{"compound": "antipolar orthorhombic (Pbca) HfO2", "system": "clamped to the polar phase's (011) plane at -1% biaxial strain, in its own lowest orientation", "method": "HSE06 on r2SCAN+rVV10 geometries", "remark": "not checked against measurements", "energy relative to the polar Pca21 film [meV per formula unit]": -17.5}
{"compound": "tetragonal P42/nmc HfO₂ with Ba substituting 3.12% of the cation sites and charge-compensating vacancies on 1.56% of the O sites", "system": "in-plane lattice fixed to the polar phase's (111) plane at -3% biaxial strain, most stable orientation of this phase, one Hf₃₁BaO₆₃ special quasirandom structure", "method": "r2SCAN", "remark": "the same calculation in r2SCAN+rVV10 missed its lab check; the tetragonal cell is distorted, and is tetragonal only on average", "energy relative to the polar Pca21 film [meV per formula unit]": 13.0}
{"compound": "HfO₂, polar orthorhombic Pca21 structure, O sublattice 1.56% vacant with no charge compensation", "system": "clamping: polar-phase (001) plane at +2% biaxial strain, orientation: lowest in energy for this phase, cell: Hf₃₂O₆₃", "method": "LDA", "remark": "not checked against measurements", "energy relative to the polar Pca21 film [meV per formula unit]": -8.9}
{"compound": "ZrO₂ in space group Pca2₁ (No. 29)", "system": "epitaxially strained to the (001) plane of the polar phase at 0% biaxial strain, in its own lowest-energy orientation", "method": "PBEsol", "remark": "not checked against measurements", "energy relative to the polar Pca21 film [meV per formula unit]": 0.0}